Computed values

[DFT-PBEsol] BN, Sn substituting for B in a sheet, under +1.6% of biaxial strain in its plane, 1 in 16 (remark: doubtful): electron affinity = 4.7 eV
[DFT-PBEsol] Mg3ZnCd2Te6 (magnesium zinc cadmium telluride) (Cm), (010) surface plane, slab thickness = 6.8 Å: electron affinity = 3.5 eV
[DFT-PBE] SrZn2N2 (strontium zinc nitride) (P-3m1), (11-20) surface plane, slab thickness = 5.4 Å: electron affinity = 3.4 eV
[hybrid DFT (HSE06)] WMo3O12 (tungsten molybdenum oxide) (Amm2), 2D sheet, 1-layer slab (remark: doubtful): electron affinity = 7.9 eV